Crystal; Symmetry; System; Theory; Remark; Total spin magnetic moment of the cell [μ_B]; Maximum local spin moment [μ_B]
triclinic In4P3Sb; No. 1; lead substitutional on indium (site 1 of 8), site fraction 1/16; r2SCAN+rVV10; doubtful: the moment doesn't fit the electron count, so bands are partly filled on this k-mesh; 0.665; 0.113